Computed values

Ge_Al in AlNiSc in #157 (substitution level 1/9) was studied in DFT (r2SCAN), where its substitution energy equals -0.50 eV.

Ag4Y4SeS3Te4 in #6 was studied in r2SCAN+D3(BJ), where its CBM effective mass equals 0.62 m₀.

NbYO4 in #13 was studied in hybrid DFT (HSE06), where its unit-cell parameter a equals 5.095 Å, its b equals 5.434 Å, its lattice constant c equals 5.294 Å, its crystallographic density D_x equals 5.599 g/cm3, its average distance from each atom to its closest neighbor equals 1.959 Å and its ∠(a, c) of the conventional cell equals 95.97 deg. In the lab, NbYO4 (C2/c) shows a density of 5.52 g/cm³.

Within r2SCAN+D3(BJ), As substituting for Se (site 3 of 4) in Ti2WMoSe8 in Imm2 (1 in 16) is found to have a substitution energy of 1.94 eV.